According to WC, a neutral N interstitial in VHf2TaC4 (R-3m) (32-atom cell) has a density of states N(E) averaged over approximately EF ± 0.4 eV of 0.325 states/eV per atom.